Task: estimate the PET-OMat-S (machine-learned potential) result for CoAu5 in Cmmm (remark: not the ground state; without LO-TO splitting).
Answer: highest phonon wavenumber at q = 0 (without LO–TO splitting) 149 cm^-1

Q: What does PBEsol give for In3AuAs2Se2 in P-4m2, #115 (remark: without LO-TO splitting)?
A: The highest phonon wavenumber at q = 0 (without LO–TO splitting) is 216 cm^-1.

Q: What does SevenNet-l3i5 (machine-learned potential) give for Ag7Al3 in C2/m (remark: without LO-TO splitting)?
A: The highest phonon wavenumber at q = 0 (without LO–TO splitting) is 217 cm^-1.

Q: What does PBEsol give for Ga2Zn4La in Cmmm, #65 (remark: without LO-TO splitting)?
A: The highest phonon wavenumber at q = 0 (without LO–TO splitting) is 225 cm^-1.

Q: What does PBEsol give for CuNiPdY3Si3 in P-6, #174 (remark: without LO-TO splitting)?
A: The highest phonon wavenumber at q = 0 (without LO–TO splitting) is 292 cm^-1.

Task: estimate the r2SCAN+D3(BJ) result for C10H12Br2CuN4O2 in P-1, #2 (remark: without LO-TO splitting).
Answer: highest phonon wavenumber at q = 0 (without LO–TO splitting) 3223 cm^-1

Task: estimate the PET-OMat-S (machine-learned potential) result for Ga2Cu3Ti5 in P3m1, #156 (remark: without LO-TO splitting).
Answer: highest phonon wavenumber at q = 0 (without LO–TO splitting) 247 cm^-1

Task: estimate the PET-MAD-S 1.6 (machine-learned potential) result for Sr2HFBr2 in P-4m2 (remark: without LO-TO splitting).
Answer: highest phonon wavenumber at q = 0 (without LO–TO splitting) 837 cm^-1

Q: What does MACE-MPA-0 (machine-learned potential) give for AlRu2Ta2 in P4/mbm, #127 (remark: without LO-TO splitting)?
A: The highest phonon wavenumber at q = 0 (without LO–TO splitting) is 224 cm^-1.

Q: What does PBEsol give for CdUCa2O6 in Fm-3m, #225 (remark: without LO-TO splitting)?
A: The highest phonon wavenumber at q = 0 (without LO–TO splitting) is 813 cm^-1.

Task: estimate the PBEsol result for ordered In0.8Al0.2As0.4Sb0.6 in Imm2, #44 (remark: without LO-TO splitting).
Answer: highest phonon wavenumber at q = 0 (without LO–TO splitting) 311 cm^-1

Q: What does PET-MAD-S 1.6 (machine-learned potential) give for HgZn2S2Te in Cm, #8 (remark: without LO-TO splitting)?
A: The highest phonon wavenumber at q = 0 (without LO–TO splitting) is 312 cm^-1.

Task: estimate the PBEsol result for CoPdHf in I4mm, #107 (remark: without LO-TO splitting).
Answer: highest phonon wavenumber at q = 0 (without LO–TO splitting) 203 cm^-1

Task: estimate the MACE-MPA-0 (machine-learned potential) result for WCu7 in I4/mmm (remark: without LO-TO splitting).
Answer: highest phonon wavenumber at q = 0 (without LO–TO splitting) 225 cm^-1

Task: estimate the SevenNet-l3i5 (machine-learned potential) result for IrNiAg3Ru2 in Cm (remark: without LO-TO splitting).
Answer: highest phonon wavenumber at q = 0 (without LO–TO splitting) 244 cm^-1

Task: estimate the PBEsol result for CdIn6Ca2 in P-3m1, #164 (remark: without LO-TO splitting).
Answer: highest phonon wavenumber at q = 0 (without LO–TO splitting) 169 cm^-1

Task: estimate the EAM (force field) result for Co4Ag3 in R-3m (remark: without LO-TO splitting).
Answer: highest phonon wavenumber at q = 0 (without LO–TO splitting) 272 cm^-1

Q: What does MACE-MPA-0 (machine-learned potential) give for Pb2Zn3SeTe4 in I4mm (remark: without LO-TO splitting)?
A: The highest phonon wavenumber at q = 0 (without LO–TO splitting) is 211 cm^-1.

Task: estimate the r²SCAN result for Ca2Pd2Ag in C2/c (remark: without LO-TO splitting).
Answer: highest phonon wavenumber at q = 0 (without LO–TO splitting) 205 cm^-1

Task: estimate the PET-OMat-S (machine-learned potential) result for NiPd5In4 in C2/m (remark: without LO-TO splitting).
Answer: highest phonon wavenumber at q = 0 (without LO–TO splitting) 209 cm^-1

Task: estimate the PET-OMat-S (machine-learned potential) result for Hg2Cd4SeTe5 in Cm, #8 (remark: without LO-TO splitting).
Answer: highest phonon wavenumber at q = 0 (without LO–TO splitting) 161 cm^-1

Task: estimate the r2SCAN+D3(BJ) result for C20H14N2S6 in P2_1/c, #14 (remark: without LO-TO splitting).
Answer: highest phonon wavenumber at q = 0 (without LO–TO splitting) 3191 cm^-1

Q: What does PET-OMat-S (machine-learned potential) give for Mn4Y3Ge4 in Immm, #71 (remark: without LO-TO splitting)?
A: The highest phonon wavenumber at q = 0 (without LO–TO splitting) is 254 cm^-1.

Task: estimate the MACE-MPA-0 (machine-learned potential) result for Ba4CuAgSc2O8 in I4/mmm (remark: without LO-TO splitting).
Answer: highest phonon wavenumber at q = 0 (without LO–TO splitting) 617 cm^-1